Simulation summary

Task: estimate the r²SCAN result for a neutral scandium vacancy in Sc<sub>3</sub>Rh<sub>5</sub>B<sub>2</sub> [P4/mbm] (lattice site 2a (0 0 0), μ_Sc at the Sc-rich limit).
Answer: formation energy E<sub>f</sub> 3.78 eV

Task: estimate the r²SCAN result for the (01-12) surface of MgSn(BO3)2 [R-3] (ending in half a plane of O over half a plane of B2O2, half a plane of O and MgSn, from the bulk band edges).
Answer: IP 8.60 eV

Q: What does r²SCAN give for molybdenum interstitial migration in SnO<sub>2</sub> [P4<sub>2</sub>/mnm] (rutile, charge state +3, unpaired electrons: 3) (remark: At the lowest form or the saddle a carrier is only weakly bound, and spreads over much of the supercell; If the spin changes on the way, to 1 unpaired electrons, the barrier in r2SCAN could be as low as 1.38 eV; If the spin changes on the way, to 1 unpaired electrons, the barrier in HSE06 could be as low as 1.51 eV)?
A: The E<sub>m</sub> along [1 0 0] is 1.60 eV and the upper limit of the migration energy for three-dimensional diffusion is 1.75 eV.

Task: estimate the r²SCAN result for a dilute Au solute in γ-TiAl [P4/mmm] (remark: it replaces Al).
Answer: dissolution enthalpy under solute-saturated conditions 0.14 eV and volume difference relative to the pure host 1.2 Å³ per solute atom

Q: What does HSE06 give for H vacancy in C16H16O5S [P-1] (site 2i at 0.14 0.72 0.47) (remark: From another starting structure this defect rearranged the whole cell, so a lower form exists, its energies are upper limits, and its levels may be wrong)?
A: The E(+1/0) - E<sub>VBM</sub> is 1.56 eV, the donor ionization energy (+1/0) is 2.25 eV, the acceptor ionization energy (0/-1) is 2.71 eV and the E<sub>CBM</sub> - E(0/-1) is 1.09 eV.

Q: What does HSE06 give for a selenium dopant on an arsenic site in Ta<sub>4</sub>Co<sub>5</sub>As<sub>5</sub> [I-4] (Wyckoff 2c, x = 0, y = 0.5, z = 0.25)?
A: The E(+1/0) - E<sub>VBM</sub> is 1.83 eV and the donor ionization energy (+1/0) is 0.05 eV.

Task: estimate the r²SCAN with HSE06 band edges result for a lithium dopant on a zinc site in Mg<sub>2</sub>ZnSe<sub>2</sub>S [Cmc2<sub>1</sub>] (in the growth regime where the defect forms most readily) (remark: further charges may be stable).
Answer: ΔH<sub>f</sub> (E<sub>F</sub> = E<sub>VBM</sub> + E<sub>g</sub>/2) 0.09 eV

Task: estimate the r²SCAN+rVV10 with HSE06 band edges result for Ga on Te's site in chalcopyrite CuGaTe2 [I-42d].
Answer: emission bandwidth at 300 K for hole capture by a center of charge -2 0.18 eV

Q: What does r²SCAN+U give for the (100) surface of Ba2W3O10 [C2/m] (ending in half a plane of O over O, from the bulk band edges)?
A: The EA is 3.38 eV.

Task: estimate the r²SCAN with HSE06 band edges result for a nitrogen dopant on a selenium site in Cu<sub>2</sub>HgSiSe<sub>2</sub>S<sub>2</sub> [Fmm2] (in the growth regime where the defect forms most readily) (remark: further charges may be stable).
Answer: formation energy in the 0 charge state with the Fermi level at the valence band maximum 3.17 eV and formation energy in the -1 charge state with the Fermi level at the valence band maximum 3.62 eV

Q: What does r²SCAN+U give for a neutral silicon vacancy in Ni<sub>2</sub>SiO<sub>4</sub> olivine (under silicon-rich conditions)?
A: The net moment change is 4 μB.

Q: What does r²SCAN give for a (102)-oriented LaPtGa<sub>2</sub>Al<sub>4</sub> surface [P4/mmm] (top layer Al, then Ga)?
A: The out-of-plane displacement of outer aluminum atoms (positive away from the slab centre) is -0.34 Å.

Q: What does r²SCAN+rVV10 give for a (100)-oriented La<sub>6</sub>P<sub>2</sub>Te<sub>3</sub>S surface [C2/m] (top layer La, then PTe, La, La and TeS)?
A: The surface energy per unit area is 0.75 J/m2.

Q: What does r²SCAN+U give for a (001)-oriented SrNi<sub>2</sub>(PO<sub>4</sub>)<sub>2</sub> surface [P-1] (top layer Sr, then 2 O, from the bulk band edges)?
A: The IP is 4.80 eV.

Q: What does r²SCAN give for a (100)-oriented Pd<sub>4</sub>Se surface [P-42<sub>1</sub>c] (top layer Pd, then Pd and Pd)?
A: The WF is 4.78 eV.

Task: estimate the r²SCAN result for a statistically disordered mixed crystal of (Lu<sub>x</sub>In<sub>1−x</sub>)<sub>2</sub>Si<sub>2</sub>O<sub>7</sub> (x = 0.9) [C2/m].
Answer: V/N 12.5 Å3/atom

Task: estimate the r²SCAN+U result for Ba<sub>2</sub>CoF<sub>6</sub> [I4/mmm].
Answer: magnetization M 0.00 Bohr magnetons per atom

Task: estimate the r²SCAN with HSE06 band edges result for a calcium vacancy in Ca<sub>3</sub>Al<sub>2</sub>P<sub>4</sub> [C2/c] (frac. coords [0.12, 0.37, 0.97], Wyckoff symbol 8f).
Answer: unpaired electron count at charge -1 1 and unpaired electron count at charge -2 0.00

Task: estimate the r²SCAN+rVV10 result for dilute-limit Cu incorporation in orthorhombic PdSe<sub>2</sub> [Pbca] (remark: it replaces Pd; with a chemical potential of -0.94 eV for the replaced atom).
Answer: dissolution energy from the elemental solute -0.15 eV

Q: What does r²SCAN+rVV10 give for a (103)-oriented MnAl<sub>2</sub>Te<sub>4</sub> surface [I-42m] (top layer Te, then Al)?
A: The local magnetic moment of the topmost Mn atoms is 4.36 μB.

Task: estimate the r²SCAN result for a statistically disordered mixed crystal of Hf<sub>2</sub>Si<sub>0.25</sub>Ni<sub>0.75</sub> [I4/mcm].
Answer: avg. NN spacing (Hf–Si) 2.76 Å, avg. NN spacing (Hf–Ni) 2.74 Å, ⟨d<sub>NN</sub>(Si–Si)⟩ 2.72 Å, avg. NN spacing (Si–Ni) 2.63 Å and ⟨d<sub>NN</sub>(Ni–Ni)⟩ 2.58 Å

Task: estimate the r²SCAN result for a (001)-oriented Dy<sub>2</sub>MgGe<sub>2</sub> surface [P4/mbm] (top layer MgGe<sub>2</sub>, then 2 Dy and, on the other side, top layer 2 Dy, then MgGe<sub>2</sub>).
Answer: avg. surface energy γ<sub>s</sub> 1.76 J/m2 and directionally averaged mean tensile surface stress f 0.3 N/m

Task: estimate the r²SCAN+rVV10 result for a (10-12)-oriented GeAs<sub>4</sub>Se<sub>7</sub> surface [P-3m1] (top layer Se, then AsSe, from the bulk band edges).
Answer: EA 4.50 eV

Task: estimate the r²SCAN result for a (10-1)-oriented RbNaTiO<sub>3</sub> surface [C2/c] (top layer O, then RbNaTiO).
Answer: calculated surface gap 3.67 eV

Task: estimate the r²SCAN result for a pair made of a magnesium dopant on a silicon site and a phosphorus dopant on a carbon site in 4H-SiC [P6<sub>3</sub>mc].
Answer: E<sub>b</sub> for (Mg<sub>Si</sub>–P<sub>C</sub>)<sup>+2</sup> from Mg<sub>Si</sub><sup>+1</sup> + P<sub>C</sub><sup>+1</sup> (energy cost of separating the pair) 0.23 eV, E<sub>b</sub> for (Mg<sub>Si</sub>–P<sub>C</sub>)<sup>+1</sup> from Mg<sub>Si</sub><sup>0</sup> + P<sub>C</sub><sup>+1</sup> (energy cost of separating the pair) 0.48 eV, E<sub>b</sub> for (Mg<sub>Si</sub>–P<sub>C</sub>)<sup>0</sup> from Mg<sub>Si</sub><sup>-1</sup> + P<sub>C</sub><sup>+1</sup> (energy cost of separating the pair) 0.75 eV and E<sub>b</sub> for (Mg<sub>Si</sub>–P<sub>C</sub>)<sup>-1</sup> from Mg<sub>Si</sub><sup>-2</sup> + P<sub>C</sub><sup>+1</sup> (energy cost of separating the pair) 1.05 eV

Task: estimate the r²SCAN with HSE06 band edges result for a niobium dopant on a zirconium site in Pb<sub>2</sub>ZrTiO<sub>6</sub> [P4mm] (remark: further charges may be stable).
Answer: emission bandwidth at 300 K for hole capture by a center of charge 0 0.57 eV

Task: estimate the r²SCAN with HSE06 band edges result for interstitial H in CaY2O4 [Cmcm] (in the growth that favours it most).
Answer: ΔH<sub>f</sub> (E<sub>F</sub> = E<sub>VBM</sub> + E<sub>g</sub>/2) 0.18 eV

Task: estimate the r²SCAN with HSE06 band edges result for Pb on Li's site in Li8PbO6 [R-3] (site 6c at 0 0 0.35) (remark: further charges may be stable).
Answer: PL band width W(300 K) for electron capture by the +2 state 0.63 eV

Task: estimate the r²SCAN result for the (11-20) surface of Zr6CuAs2 [P-62m] (ending in 2 Zr over CuAs2).
Answer: WF 3.16 eV

Q: What does HSE06 give for a pair made of a lanthanum dopant on a zirconium site and an oxygen vacancy in m-ZrO<sub>2</sub> (remark: shallow levels aren't counted)?
A: The highest stable charge state is 2 e and the q<sub>min</sub> (most negative stable charge) is -2 e.

Q: What does HSE06 give for a nitrogen dopant on an oxygen site in trirutile ZnTa<sub>2</sub>O<sub>6</sub> (crystallographic site 4f, (x, y, z) = (0.31, 0.31, 0))?
A: The E(+1/0) - E<sub>VBM</sub> is 0.81 eV, the donor ionization energy (+1/0) is 3.66 eV, the acceptor ionization energy (0/-1) is 1.43 eV and the E<sub>CBM</sub> - E(0/-1) is 3.04 eV.

Q: What does r²SCAN with HSE06 band edges give for an oxygen vacancy in calcium ferrite-type MgAl<sub>2</sub>O<sub>4</sub> [Pnma] (Wyckoff 4c, x = 0.09, y = 0.25, z = 0.57) (remark: further charges may be stable)?
A: The emission bandwidth at 300 K for hole capture by a center of charge +1 is 0.91 eV.